According to r2SCAN+rVV10, Ba₉Bi₃N₂ [P-3m1, no. 164] has a N 2p electron count per atom (filled states) of 4.7 and a band center ε_2p − E_F of occupied N states of -2.68 eV.
At the DFT-r2SCAN level, NiAuIn₄ [P4/mmm, no. 123] shows an electronic DOS at the Fermi energy of 0.35 per eV per atom.
According to r2SCAN+U, CoVAsO₆ [P-31c, no. 163] has a closest As–O contact distance of 1.83 angstrom, a closest V–O contact distance of 1.87 angstrom and a closest Co–O contact distance of 2.13 angstrom.
According to r2SCAN+U+rVV10, K2PbMnBr6 [R-3] has a valence-band hole effective mass within the ab plane of 2.4 m_0 and an effective mass of holes in the c direction of 2.9 m_0.
According to r2SCAN+rVV10, C₁₇H₁₁BrN₂ [P-1, no. 2] has an energy offset between the first and second valence bands of 0.08 eV.
According to DFT-r2SCAN, Sr₂RhHfO₆ [C2/m, no. 12] has a magnetic moment per atom of 0.10 μB/atom.
According to DFT-r2SCAN, CaRh₂In₉ [P6/mmm, no. 191] has a ρλ figure of merit along the worst transport axis of 27.6 ×10⁻¹⁶ Ω m².
At the DFT-r2SCAN level, Ca₂Au₄Zn₃Ga [P-4m2, no. 115] shows an enthalpy of formation of -0.54 eV/atom.